L11 PtPd (R-3m, #166) was studied in HSE06 (remark: doubtful: it includes the strain energy of another functional's geometry), where its formation energy equals -0.04 eV per atom.
Within r²SCAN, Y3InS6 (R3) is found to have a formation energy of -1.99 eV per atom.
BaCdO2 (R-3m) was studied in PBEsol, where its formation energy equals -1.76 eV per atom.
Within PET-OMAD-S (machine-learned potential), Ti3Cu (P4/mmm) is found to have a formation energy of -0.06 eV per atom.
Cs5RbAu4I2 (C2/m) was studied in PBEsol, where its formation energy equals -0.62 eV per atom.
Within HSE06, Hf2VC2 (R-3m, #166) is found to have a formation energy of -0.65 eV per atom.
Within PBEsol, K2RuBr6 (Fm-3m, #225) is found to have a formation energy of -1.09 eV per atom.
A15 Ta3Sn was studied in r2SCAN+D3(BJ)+SOC, where its formation energy equals -0.11 eV per atom.